Si vacancy with added 3 H near the interface of HfO2/SiO2 on Si(001), depth 3.0 Å in the Si, upper (001) face against SiO2, interface 1 / DFT-HSE06 (remark: one site in one model) / net spin moment (charge state 0) 1 μB / largest Hirshfeld spin of one atom, on Si (charge state 0) 0.51 μB
the reaction CH3CH2OH* → CH3CHOH* + H* on Ir(111) precovered with 2.5 Me-amd per nm², 1.61 nm² cell, Me-amd: N,N'-dimethylacetamidinate / r²SCAN+rVV10//rev-vdW-DF2 (remark: the same calculation in rev-vdW-DF2 missed its lab check on clean surfaces' barriers) / activation barrier from the adsorbed reactant 0.75 eV / reverse activation barrier from the separately adsorbed products 0.91 eV
bare (0001)-oriented Ru, band of the skeletal bend at B bonded to two F and Ru (mixed with the Ru-F stretch of F bonded to B and Ru; the higher in wavenumber of 2 such; one mode per cell) at the reacting site before the step F* + BF2* → BF3 (earlier: BF3 dissociates at its bond to F), in-plane cell area of 1.0 nm² / rev-vdW-DF2 (remark: such values missed their lab check in r2SCAN+rVV10) / harmonic wavenumber 545 cm-1
gaseous MnCl3, name: manganese trichloride / binary-encounter-Bethe (BEB) theory on G0W0 levels//ωB97X-D3(BJ) (remark: not checked against measurements) / total electron-impact ionization cross section at 12 eV 0.0778 Å² / total electron-impact ionization cross section at 15 eV 1.68 Å² / total electron-impact ionization cross section at 20 eV 4.88 Å² / total electron-impact ionization cross section at 30 eV 9.03 Å² / total electron-impact ionization cross section at 50 eV 12.4 Å² / total electron-impact ionization cross section at 70 eV 13.1 Å²
a-InGaZnO (In:Ga:Zn = 4:1:1), In atom (bonded to 5 O; 3.87 Å from the defect) at an O vacancy holding two H (charge 0; as two H on metals; the missing O was bonded to 4 In; nearest metals In at 2.1 Å, In at 2.2 Å, In at 2.3 Å, In at 2.4 Å and Ga at 3.2 Å) / LAK on r²SCAN geometries (remark: such values missed their lab check, which had only other elements; a learned potential made the glass) / quadrupole coupling C_Q of ¹¹⁵In -191 MHz
the reaction Pt(cyclo[C(CH2)CHCHCHCH])(CH3)3* → Pt(CH3)3* + cyclo[C(CH2)CHCHCHCH]* on Pt(111) / rev-vdW-DF2 / Pt-C distance in the transition state (breaking bond) 2.39 Å / magnitude of the transition state's imaginary frequency (rigid slab) 49 cm-1 / net Bader charge on the adsorbate in the transition state 0.30 e / zero-point correction to the forward barrier -0.02 eV
SiH3Cl on Si-terminated CoSi2(111) with 5.4 Co atoms per nm² preadsorbed, in-plane cell area 1.12 nm² / rev-vdW-DF2 (remark: this method missed its lab check on clean surfaces; an adsorbed state may be short-lived; it may split as it lands) / adsorption energy (negative if bound) -2.34 eV
an O vacancy in amorphous In-Sn-Zn oxide (In:Sn:Zn = 3:1:2), Fermi level at the conduction band minimum, against ½O2 / DFT-r2SCAN (remark: a learned potential made the glass; not checked against measurements; some of its traps are shallow in r2SCAN, and may ionise in a larger cell; at some sites another trap is over 1 eV lower) / standard deviation over sites of the formation energy (charge 0) 0.40 eV
β-Si3N4(0001) with 6.0 OH and 6.0 NH per nm², band of the O-H stretch of OH bonded to Si (one mode per cell) at the reacting site after the step O-H* + HfCl4 → O-HfCl3* + HCl, 1.5 nm² cell / HSE06-D3(BJ) (remark: such values missed their lab check in r2SCAN+rVV10; the product may have lower forms) / harmonic wavenumber 3871 cm-1
cleavage of the Ti–O bond by HF in water for the Ti(OH)3-OTi(OH)3 cluster model of TiO2, 1 further explicit water, etchant at 1 mol/L, an alternative to the lowest path found, a path on which the metal first binds the new group / LC-ωPBE-D3(BJ)/SMD//B3LYP-D4 (remark: this method missed its lab check; the metal has fewer neighbors than in many solids, so may react far more easily than its film; the metal may hold too few waters; ωB97M-V's barriers on metals are below measured ones; forms with a further bridge, which can be much lower, were left out) / Gibbs energy barrier at 25 °C (largest rise from the reactants or any minimum reached first) 52.4 kJ/mol
reaction Cu(acac)2* → Cu(acac)* + acac* on Al/Cu-terminated η2-CuAl(001) (axes b < c < a), acac: acetylacetonate / optB88-vdW//rev-vdW-DF2 (remark: the same calculation in rev-vdW-DF2 missed its lab check; it probably has a faster way to split) / activation barrier from the adsorbed reactant 0.28 eV / energy of the transition state relative to the gas-phase reactant -4.42 eV
monoclinic Ga2O3, defect pair of a Fe substitutional on Ga and a Ca substitutional on Ga, charge +1, spin 3/2, on the Ga site with 6 O at a mean 2.00 Å and the Ga site with 6 O at a mean 2.00 Å, about C1 symmetry, nucleus: O with 1 Fe at 1.83 Å and 2 Ga at 1.90 to 2.02 Å, 1.83 Å from the atom with the most spin / r²SCAN on HSE06 geometries (remark: the ground state is unsure; in a test radical the isotropic part was over 25% off the all-electron value) / isotropic ¹⁷O hyperfine coupling a -7.89 MHz / axial ¹⁷O hyperfine coupling b (A∥ = a + 2b) 5.50 MHz